{"formula": "gas-phase reaction Ga(NEtMe)3 + H2O → Ga(NEtMe)2(OH) + HNEtMe", "xc": "ωB97M(2)//PBE0-D3(BJ)", "remark": "not checked against measurements", "reaction enthalpy at 298 K [kJ/mol]": -28.8}
{"formula": "gas-phase reaction Ru(CH3)Cp(CO)2 → Ru(CH3)(CO)2 + Cp", "xc": "ωB97M-V//PBE0-D3(BJ)", "remark": "not checked against measurements; unsure, as CCSD(T) disagrees", "reaction enthalpy at 298 K [kJ/mol]": 414.7}